compound  space group  system  method  remark  Huang–Rhys factor in charge state +1, starting from the geometry of charge state +2
alpha-quartz silica  P3_221, no. 154  phosphorus–phosphorus defect pair (P_{Si}–P_{Si}), spin magnetic moments of 0 and 1 μB in charge states +2 and +1, respectively  DD-r2SCAN  one charge is never the lowest (negative U); the pair isn't bound at some charges; one vibration describes it poorly; from an extrapolated curve; such values missed their lab check  110